First-principles data

[PET-OMAD-S (machine-learned potential)] PdPtTe₂(112̄0) surface (#164), 4.2 Å thick film: surface energy = 0.53 J/m2
[PBEsol] Ti₂PdZn(110) surface (#123), 4.5 Å thick film: surface energy = 1.80 J/m2
[PBEsol] Be₂YN₂Br(112̄0) surface (#187), 9.4 Å thick film (remark: doubtful: it includes the strain energy of another functional's geometry): surface energy = -0.43 J/m2
[PBEsol] rock salt LiCl(110) surface, 12.6 Å thick film: surface energy = 0.38 J/m2
[PBE] Y₃C₂I(112̄0) surface (#164), 7.5 Å thick film: surface energy = 1.13 J/m2
[LDA] Pd₂SiGe(010) surface (#26), 12.3 Å thick film (remark: doubtful: it includes the strain energy of another functional's geometry): surface energy = 1.93 J/m2
[CHGNet 0.3.0 (machine-learned potential)] 2H-LiNbS₂(112̄0) surface, 8.3 Å thick film: surface energy = 0.83 J/m2
[MACE-MPA-0 (machine-learned potential)] RuCuAl₂(110) surface (#67), 8.6 Å thick film: surface energy = 1.59 J/m2